First-principles data

Compound, Space group, System, Method, Remark, Result
CdI2-type SiS2, P-3m1, "Nb substituting for Si, 11.1% Nb", HSE06+D3(BJ), -, net spin moment of the cell 1 μB; largest spin moment on one atom 0.624 μB
tetragonal Zn₃SSe₂, I4̄m2, "As atom occupying a Se lattice site, 1 of 10 replaced", r2SCAN+D3(BJ)-ATM, -, net spin moment of the cell 1 μB; largest spin moment on one atom 0.255 μB
ZnFePO5, P-1, "Sb substituting for P, 1 in 4", r2SCAN meta-GGA, -, net spin moment of the cell 0.000 μB; largest spin moment on one atom 3.962 μB
tetragonal UNCl, P4/nmm, "C atom occupying a N lattice site, 1 of 8 replaced", PBEsol+U+SOC, -, "net spin moment of the cell 10.63 μB; largest spin moment on one atom 1.401 μB; largest orbital moment on one atom, in size 2.115 μB"
cubic Mg₂FeH₆ (magnesium iron hydride), Fm3̄m, "neutral Mg-site vacancy, 36 atoms per supercell", r2SCAN meta-GGA, -, net spin moment of the cell 2 μB; largest spin moment on one atom 0.574 μB
ScAl5N6, P3m1, "neutral N vacancy (site 2 of 6), 48-atom cell", r2SCAN meta-GGA, -, net spin moment of the cell 1 μB; largest spin moment on one atom 0.096 μB
monoclinic H₂MnP₂O₇, C2/c, "Ge atom occupying a P lattice site, 1 of 8 replaced", r2SCAN meta-GGA, -, net spin moment of the cell 19 μB; largest spin moment on one atom 4.319 μB
cubic inverse perovskite Ca₃GeO, -, "C atom occupying an O lattice site, C doping level: 25%", r2SCAN+rVV10, "doubtful: the moment doesn't fit the electron count, so bands are partly filled on this k-mesh", net spin moment of the cell 0.889 μB; largest spin moment on one atom 0.494 μB